| Crystal | Case | Theory | Remark | Result |
|---|---|---|---|---|
| 2H-WSe2 (P63/mmc) with a substitutional Cl_Se density of 3.2×10²⁰ cm⁻³ (1% of the Se sublattice) | 3D bulk layered phase, charge-neutral ordered dopants, undoped r2SCAN+rVV10 cell, 3m dopant site | r2SCAN+rVV10 | not checked against measurements | mean radius R1 of the first coordination shell of Cl 2.494 Å; displacement of the Cl atom from its ideal lattice site 0.08 Å; average distance from the original host atom to its nearest neighbors before substitution 2.533 Å |
| Cl-doped MgZnO2 (Pmc2₁), 6.25% Cl_O, 2.6×10²¹ cm⁻³ | ordered alloy, periodic array of neutral dopants, site beside 2 Mg and 2 Zn, at the undoped r2SCAN lattice, site symmetry m | r2SCAN | not checked against measurements; another form is close in energy, and other methods may prefer it | mean radius R1 of the first coordination shell of Cl 2.407 Å; min. NN distance of Cl 2.377 Å; longest Cl nearest-neighbor bond length 2.489 Å; displacement of the Cl atom from its ideal lattice site 0.12 Å; average distance from the original host atom to its nearest neighbors before substitution 1.977 Å; mean stress-free linear lattice strain 1.560 % |